Computed values

We ran r2SCAN+rVV10 on the band of the bend of GeH bonded to three Si (4 modes per cell) at the reacting site before the step H* + H* → H2(g) (at two top atoms that face each other across a trough (Ge-H and Ge-H)) on Si(110) with an adlayer of H (slab model with a cell area of 1.3 nm²) (remark: not checked against measurements) and found that its IR intensity per cell with the field normal to the surface is 1.9 km/mol. When the band of the antisymmetric Si-C stretch of CH3 bonded to Si (mixed with the rock of CH3 bonded to Si; one mode per cell) at the reacting site after the step O-H* + SiMe3(NMe2) → O-SiMe3* + HNMe2 on TMS-functionalized SiO2(101) (α-cristobalite, 2.4 OTMS and 2.4 OH per nm²) (slab model with a cell area of 1.6 nm²) is calculated with PBEsol (remark: not checked against measurements; one of several forms of this termination; the product may have lower forms; rough, from few k-points), the infrared intensity per cell, sum of the two in-plane polarizations is 10 km/mol. We ran PBEsol on the band of the N-C stretch of CH3 bonded to N (one mode per cell) at the reacting site after the step NMe2* → NMe* + CH3* (earlier: NMe2 is adsorbed alone) on pristine Ru(0001) slab (slab model with a cell area of 1.0 nm²) (remark: not checked against measurements; the product may have lower forms) and found that its IR intensity per cell with the field normal to the surface is 4.7 km/mol. When the band of the wag of NH2 bonded to Si (mixed with the bend of NH bonded to two Si; one mode per cell) at the reacting site after the step Ru(chd)(CO)3 → Ru(chd)(CO)2* + CO (chd = 1,3-cyclohexadiene) on β-Si3N4(0001) with 6.0 NH2 and 6.0 NH per nm² (1.5 nm² cell) is calculated with rev-vdW-DF2 (remark: not checked against measurements; the product may have lower forms; less sure, as it couples to atoms that were held), the IR intensity per cell with the field normal to the surface is 5.7 km/mol.